We ran r²SCAN on K₂Np₃O₈(SeO₃)₂ in P1̄ and found that its electron DOS effective mass is 16 m₀, its CB effective density of states at 300 K is 1.5e+21 cm⁻³, its spacing of the two lowest conduction bands in the spin channel of the CBM is 0.08 eV, its m_h* (DOS) is 21 m₀, its N_v at 300 K is 2.4e+21 cm⁻³ and its splitting between the top valence band and the next same-spin band is 0.01 eV.
We ran r²SCAN on ruthenium-99 Mössbauer spectra of BaRuZnGa₂ in P4/mmm and found that its δ_IS (Ru, rel. to Ru metal) is -0.24 mm/s, its Ru quadrupole coupling constant is -0.11 mm/s, its ruthenium electric field gradient (V_zz) is -1.37 ×10²¹ V/m² and its quadrupole asymmetry parameter for ruthenium is 0.00.
When Sr₃CaMn₂O₈ in P4mm is calculated with r²SCAN+U, the modulus of elasticity in shear is 87.2 GPa, the E is 217 GPa, the Poisson's ratio ν is 0.25, the crystal density is 5.13 g/cm^3, the bulk modulus B is 142 GPa and the universal elastic anisotropy index is 0.09.
When SrPt4Ga2Al in R-3m is calculated with r²SCAN, the strontium electric field gradient (V_zz) is -2.87 ×10²¹ V/m², the quadrupole asymmetry parameter for strontium is 0.00, the magnitude of e²qQ/h at the Sr site is 21.2 MHz, the highest NQR transition frequency for Sr is 3.53 MHz, the gallium electric field gradient (V_zz) is 9.95 ×10²¹ V/m² and the quadrupole asymmetry parameter for gallium is 0.00.